First-principles data

At the BEEF-vdW on rev-vdW-DF2 geometries level, an ordered monolayer of the carboxylic acid C13H23F3O2 (R-COOH → RCOO* + H*, R = 12,12,12-trifluorododecyl, H* on a surface anion) on clean α-Al$_2$O$_3$(0001) surface (packing density 3.83 molecules/nm², 3 per supercell) (remark: not checked against measurements; includes a rearrangement of the surface; a surface atom has sunk, which raises the work function, and another form may be as low) shows an energy change per molecule on reaction of the gas with the uncoated surface (negative if energy is released) of -3.05 eV.
According to r2SCAN+rVV10, one Cu atom adsorbed on two Pt monolayers grown pseudomorphically on Ru(0001) (remark: not checked against measurements; the added element's arrangement is assumed) has a surface migration energy by the hopping mechanism, easiest direction of 0.164 eV.